DFT results

Q: What does MACE-MPA-0 (machine-learned potential) give for Ti3C2Ge (P63/mmc) (+1.5% biaxial strain in the (0001) plane, other dimensions held)?
A: The energy relative to the unstrained cell is 8.047 meV/atom and the mean in-plane stress, positive in tension is 6.666 GPa.

Q: What does rSCAN give for B2NAs (P-4m2) (-1% (110) biaxial strain)?
A: The energy relative to the unstrained cell is 3.086 meV/atom and the mean in-plane stress, positive in tension is -5.014 GPa.